At the hybrid DFT (HSE06) level, the PdCsCl₃ (110) surface (Ibam, No. 72) (t_film = 8.3 Å) shows an electron affinity of 3.73 eV.

According to DFT (r2SCAN), the CdAg₂GeSe₃Te (010) surface (Cm, No. 8) (t_film = 16.8 Å) has an electron affinity of 4.80 eV.

At the hybrid DFT (HSE06) level, Hf substituting for Zr in a sheet of ZrSe2I2 (16.7% Hf) shows an electron affinity of 4.19 eV.

According to hybrid DFT (HSE06), a free-standing 2D crystal of Pt₂Hf₂S₃Se₅ (remark: doubtful) has an electron affinity of 4.73 eV.

According to hybrid DFT (HSE06), the (001) surface of GaVO4 (C2/m) (6.2 Å film) has an electron affinity of 4.00 eV.

At the DFT-PBEsol level, the SnS (001) surface (P2₁2₁2₁, No. 19) (t_film = 19.4 Å) shows an electron affinity of 3.84 eV. Experimentally, SnS (Pnma) has an electron affinity of 3.65 eV (single crystal, 300 K, XPS and IPES).

At the DFT (r2SCAN) level, the ZnSr₂Sb₂ (100) surface (Cmc2₁, No. 36) (t_film = 6.9 Å) shows an electron affinity of 3.17 eV.

At the DFT (r2SCAN) level, the tetragonal CaCl₂ (101) surface (t_film = 3.5 Å) shows an electron affinity of 1.82 eV.

According to optB88-vdW, the CdPb₂S₂Se (010) surface (P1, No. 1) (t_film = 4.2 Å) has an electron affinity of 3.49 eV.

At the DFT (r2SCAN) level, the VO₂ (100) surface (P1̄, No. 2) (t_film = 13.8 Å) shows an electron affinity of 4.53 eV.

At the hybrid DFT (HSE06) level, the NaCsTe (100) surface (P4/nmm, No. 129) (t_film = 5.2 Å) shows an electron affinity of 1.03 eV.

At the DFT (r2SCAN) level, an In_W center (6-fold site) in a sheet of WSTe (1 out of 12) shows an electron affinity of 4.84 eV.

According to r²SCAN+D3(BJ), a sheet of YInI6 has an electron affinity of 4.61 eV.

At the hybrid DFT (HSE06) level, a (112̄0) thin film of Zn₂HgS₃ (around 8 Å in thickness, indices relative to the ordered structure's axes, outermost S exchanged for Te) shows an electron affinity of 3.50 eV.

According to DFT (r2SCAN), the (010) surface of Ba3MoO6 (C2/m) (12.1 Å film) (remark: doubtful: the cells may differ in a second way, such as a distortion that only some of them made, so their differences needn't come from the stated change) has an electron affinity of 2.00 eV.

According to DFT (r2SCAN), the InZnGeAs₃ (010) surface (Cm, No. 8) (t_film = 6.1 Å) has an electron affinity of 4.73 eV.